DFT results

We ran r²SCAN on HSE06 geometries on Al on In's site next to Mo on In's site in bixbyite In2O3 (Ia-3) (charge +2, spin 1/2, on the In site with 6 O at a mean 2.18 Å and the In site with 6 O at a mean 2.19 Å, about C1 symmetry, nucleus: In with 6 O at 2.11 to 2.27 Å, 3.34 Å from the atom with the most spin) and found that its ¹¹⁵In nuclear quadrupole coupling constant is 129 MHz and its atomic spin population (Voronoi partitioning) is 0.012 electrons.